Sb2 Se1 Te2 (space group R3m) by PBE+D3(BJ) => lattice constant a 4.194 Å, lattice constant c 29.09 Å, density 6.494 g/cm³, mean distance to the nearest neighbour 2.954 Å, shortest distance from Te to its first shell of neighbours 2.984 Å, longest distance from Te to its first shell of neighbours 3.173 Å
Cu2 O2 Sr1 (space group I41/amd), biaxially strained by +2% in the (110) plane by r2SCAN => lattice constant a 5.445 Å, lattice constant c 10.04 Å, density 5.512 g/cm³, mean distance to the nearest neighbour 1.983 Å, shortest distance from O to its first shell of neighbours 1.850 Å, longest distance from O to its first shell of neighbours 1.850 Å [experiment: unstrained Cu2 O2 Sr1 (I41/amd): a = 5.48 Å (single crystal, X-ray diffraction), density 5.51 g/cm³ (single crystal, direct density measurement)]
Br1 Nb1 P1 (space group P3m1) by PBE+D3(BJ) => lattice constant a 3.394 Å, lattice constant c 6.023 Å, density 5.631 g/cm³, mean distance to the nearest neighbour 2.543 Å
Al2 Co1 Ni1 (space group Imm2) by PBE => lattice constant a 4.058 Å, lattice constant b 5.773 Å, lattice constant c 12.19 Å, density 5.987 g/cm³, mean distance to the nearest neighbour 2.477 Å
ordered W0.75Mo0.25STe (space group P3m1), biaxially strained by -1% in the (0001) plane by rev-vdW-DF2 => lattice constant a 3.310 Å, lattice constant c 26.61 Å, density 8.457 g/cm³, mean distance to the nearest neighbour 2.551 Å, shortest distance from Mo to its first shell of neighbours 2.424 Å, longest distance from Mo to its first shell of neighbours 2.716 Å
Ga3PAs2 (space group P3m1) by PBEsol => lattice constant a 3.949 Å, lattice constant c 9.675 Å, density 4.957 g/cm³, mean distance to the nearest neighbour 2.400 Å
Al1 As2 In2 Sb1 (space group Imm2), +1% uniaxial strain parallel to [001] by LDA => lattice constant a 4.257 Å, lattice constant b 4.286 Å, lattice constant c 18.31 Å, density 5.252 g/cm³, mean distance to the nearest neighbour 2.582 Å, shortest distance from As to its first shell of neighbours 2.501 Å
ordered InAs0.5Sb0.5 (space group C222), -1.5% uniaxial strain parallel to [100] by PBE => lattice constant a 3.137 Å, lattice constant b 8.090 Å, lattice constant c 8.106 Å, density 6.883 g/cm³, mean distance to the nearest neighbour 2.926 Å, shortest distance from In to its first shell of neighbours 2.883 Å
Ge7 Ni16 V6 (space group Fm-3m) by PBE => lattice constant a 11.29 Å
Cu1 S2 Ta1 (space group P63mc), biaxially strained by -1.5% in the (0001) plane by PBE => lattice constant a 3.325 Å, lattice constant c 13.48 Å, density 7.939 g/cm³, mean distance to the nearest neighbour 2.310 Å, shortest distance from S to its first shell of neighbours 2.210 Å, longest distance from S to its first shell of neighbours 2.512 Å
ordered Sn0.125Ge0.75Si0.125 (space group P3m1), -1.5% uniaxial strain parallel to [0001] by PBEsol => lattice constant a 4.071 Å, lattice constant c 13.14 Å, density 5.130 g/cm³, mean distance to the nearest neighbour 2.455 Å, shortest distance from Ge to its first shell of neighbours 2.418 Å, longest distance from Ge to its first shell of neighbours 2.556 Å
LaNi2Sn2 (space group I4/mmm) by r2SCAN => lattice constant a 4.466 Å, lattice constant c 10.44 Å, density 7.872 g/cm³, mean distance to the nearest neighbour 2.698 Å [experiment: a = 4.461, c = 10.19 Å (CeAl2Ga2 type)]
Ga5N2As3 (space group C2) by PBEsol => lattice constant a 11.41 Å, lattice constant b 5.180 Å, lattice constant c 8.124 Å, density 5.783 g/cm³, mean distance to the nearest neighbour 2.117 Å, β of the conventional cell 134.0 °
Al1 As2 I2 V1 (space group Amm2), +1.5% uniaxial strain parallel to [100] by PBE+D3(BJ) => lattice constant a 12.37 Å, lattice constant b 3.835 Å, lattice constant c 6.442 Å, density 5.232 g/cm³, mean distance to the nearest neighbour 2.677 Å, shortest distance from Al to its first shell of neighbours 2.547 Å
Hf2SnGeO8 (space group Immm), -0.8% biaxial strain in the (001) plane by PBE => lattice constant a 6.262 Å, lattice constant b 6.682 Å, lattice constant c 6.803 Å, density 7.890 g/cm³, mean distance to the nearest neighbour 1.984 Å, shortest distance from Sn to its first shell of neighbours 2.022 Å
GeVCSn (space group R3m), at 4 GPa by rev-vdW-DF2 => lattice constant a 3.082 Å, lattice constant c 24.68 Å, density 6.238 g/cm³, mean distance to the nearest neighbour 2.164 Å, shortest distance from Sn to its first shell of neighbours 2.322 Å, longest distance from Sn to its first shell of neighbours 2.322 Å
ordered GeTe0.25Se0.75 (space group R3m) by PBEsol => lattice constant a 7.965 Å, lattice constant c 10.04 Å, density 5.914 g/cm³, mean distance to the nearest neighbour 2.678 Å, shortest distance from Ge to its first shell of neighbours 2.659 Å, longest distance from Ge to its first shell of neighbours 3.043 Å
β′-MgAg by PBE => lattice constant a 3.333 Å, density 5.925 g/cm³, mean distance to the nearest neighbour 2.887 Å, shortest distance from Mg to its first shell of neighbours 2.887 Å, longest distance from Mg to its first shell of neighbours 2.887 Å [experiment: a = 3.31 Å (β', powder, 295 K, slightly Ag-rich, 17.34 wt% Mg, X-ray diffraction), density 6.111 g/cm³ (beta', single crystal, 77 K)]
B4N3P (space group C2/m) by rVV10 => lattice constant a 30.52 Å, lattice constant b 2.648 Å, lattice constant c 4.406 Å, density 2.169 g/cm³, mean distance to the nearest neighbour 1.507 Å, β of the conventional cell 90.04 °
Pt1 Si2 Ti1 (space group Pmmm) by PBEsol => lattice constant a 3.478 Å, lattice constant b 3.864 Å, lattice constant c 4.144 Å, density 8.919 g/cm³, mean distance to the nearest neighbour 2.599 Å
I1 P1 Sb4 (space group P4mm) by rev-vdW-DF2 => lattice constant a 3.873 Å, density 5.926 g/cm³
Al5 C3 N1 (space group P63/mmc), +1% uniaxial strain parallel to [0001] by PBEsol => lattice constant a 3.326 Å, lattice constant c 21.04 Å, density 3.047 g/cm³, mean distance to the nearest neighbour 1.959 Å, shortest distance from N to its first shell of neighbours 1.920 Å, longest distance from N to its first shell of neighbours 2.024 Å [experiment: unstrained Al5 C3 N1 (P63mc): density 3.039 g/cm³ (X-ray density, X-ray diffraction)]
Cs1 Cu1 Lu1 O3 (space group Imm2) by LDA => lattice constant a 3.496 Å, lattice constant b 4.118 Å, lattice constant c 11.98 Å, density 8.073 g/cm³, mean distance to the nearest neighbour 2.077 Å
ordered Ta0.5Nb2.5CN2 (space group C2/m) by r2SCAN => lattice constant a 16.37 Å, lattice constant b 3.125 Å, lattice constant c 5.437 Å, density 9.183 g/cm³, mean distance to the nearest neighbour 2.184 Å, β of the conventional cell 109.4 °